At the DFT-r2SCAN level, Na₂PbRu₃O₈ [R3m, #160] shows an absolute local spin moment on Ru including SOC of 1.13 Bohr magnetons.

At the r2SCAN+U level, Mg(VO)₄(PO₄)₄ [P1, #1] shows an average Bader volume of Mg of 5.0 Å^3, an average Bader volume of V of 6.8 Å^3, an average Bader volume of P of 2.8 Å^3 and an average Bader volume of O of 14.6 Å^3.

At the DFT-r2SCAN level, Cu₂ZnO₄ [Pbcm, #57] shows an E_hull of 68 meV/atom, an E_coh per atom of 3.81 eV per atom and a ρ_calc of 6.26 g cm⁻³.

At the r2SCAN+rVV10 shifted to the HSE06 gap level, H₂SeO₄ [P2₁2₁2₁, #19] shows a zero-frequency electronic refractive index of 1.68, a clamped-ion dielectric permittivity ε(∞) of 2.81, an index of refraction at 589 nm of 1.69, a birefringence Δn at long wavelengths of 0.059, a birefringence value (Δn) at λ = 589 nm of 0.060 and a νd of 53.

According to DFT-r2SCAN, Ba2Mg2Pd [C2/c] has a density of states at the Fermi level of 0.70 per eV per atom.

According to r2SCAN+SOC, SrGeO₄H₂ [I4̄2d, #122] has a SOC-induced valence-band spin splitting of 9 meV and a spin splitting of the conduction band of 0.00 meV.

At the r2SCAN+rVV10 level, Cs₂N₂Te [R3̄m, #166] shows a me* of 1.50 m_e.

At the DFT-r2SCAN level, Ca₂NiCoN₂ [Pmmm, #47] shows a G-modulus of 58.7 GPa, an elastic modulus of 150 GPa, a Poisson's ratio of 0.28, a ρ_calc of 4.23 g cm⁻³, a B of 107 GPa and a universal anisotropic index of 1.4.